DFT results

Within hybrid DFT (HSE06), Y2Pd4SnSi3 in Amm2 (on the lattice of Y2Mn4SnSi3) is found to have a D(E) averaged from about 0.2 eV below to about 0.2 eV above E$_{F}$ of 0.507 states/eV per atom.
Sc$_{2}$MoGa$_{3}$ in R$\bar{3}$m, #166 was studied in r2SCAN-L, where its volume equals 17.5 Å^3/atom.
Within DFT (LDA), ZnHfSiO5 in C2/c is found to have a volume of 12.5 Å^3/atom.
Within r2SCAN+D3(BJ), AuC$_{4}$N$_{3}$ in Ima2, #46 (remark: doubtful: it relaxed to a cell whose proportions differ from the given one's by over 8%) is found to have a formation energy from the elements of 0.58 eV per atom.
GeP2 in Pa-3 was studied in DFT-PBEsol, where its volume equals 17.4 Å^3/atom.
Within hybrid DFT (HSE06), hafnium zirconate in P2/c, #13 is found to have a theoretical direct gap E$_{g}$,dir of 5.857 eV.
Ti$_{4}$WCo$_{3}$ in P4/mmm, #123 was studied in DFT (r2SCAN), where its D(E) averaged from about 0.2 eV below to about 0.2 eV above E$_{F}$ equals 0.902 states/eV per atom.
NbCo$_{3}$Si$_{4}$ in R3, #146 was studied in DFT-PBEsol, where its elastic constant C$_{33}$ equals 310.2 GPa, its elastic constant C$_{44}$ equals 51.56 GPa, its Poisson's ratio (Voigt–Reuss–Hill average) equals 0.361, its longitudinal sound velocity v$_{l}$ (polycrystalline) equals 6.440 km s⁻¹, its polycrystalline transverse sound velocity equals 3.004 km s⁻¹ and its Debye temperature from elastic wave velocities equals 438.5 K.
Be$_{2}$Zn$_{3}$CdSe$_{2}$Te$_{4}$ in C2, #5 (-2% uniaxial strain parallel to [100]) was studied in hybrid DFT (HSE06), where its minimum optical phonon frequency ω$_{min}$ at the Γ point (imaginary modes negative) equals 46.79 1/cm.
Hf$_{4}$RhZn in P4/mmm, #123 (+3% (001) biaxial strain) was studied in DFT (r2SCAN), where its (001) out-of-plane strain equals -3.295 %.
Within SevenNet-0 (machine-learned potential), ZnAl$_{4}$Si in I4$_{1}$/amd, #141 is found to have a volume of 18.0 Å^3/atom.
Within DFT (r2SCAN), ScInAu$_{2}$O$_{6}$ in P2/m, #10 is found to have a formation energy from the elements of -1.47 eV per atom.